DFT results

According to DFT-r2SCAN, an O atom (bonded to 2 Ga and 2 Zn at 1.89 to 2.13 Å) in a-InGaZnO4 model prepared by cooling at 3 K/ps (quenched sample no. 3, free of defects) (remark: such values missed their lab check; a learned potential made the glass) has a quadrupole coupling C_Q of ¹⁷O of 2.46 MHz and a field-gradient asymmetry η of 0.71.